Calculated properties

* an α-In2Se3-type monolayer of In2Te3, uniform polarization reversal at fixed lattice, starting with the fourfold metal below and sixfold above, s is the path length over all atoms: r2SCAN+rVV10 (remark: not checked against measurements) middle anion height relative to the mean metal height, up positive, at s = 0.29 Å 0.46 Å, middle anion height relative to the mean metal height, up positive, at s = 0.59 Å 0.43 Å, middle anion height relative to the mean metal height, up positive, at s = 0.88 Å 0.40 Å, middle anion height relative to the mean metal height, up positive, at s = 1.19 Å 0.35 Å, middle anion height relative to the mean metal height, up positive, at s = 1.49 Å 0.29 Å, middle anion height relative to the mean metal height, up positive, at s = 1.8 Å 0.22 Å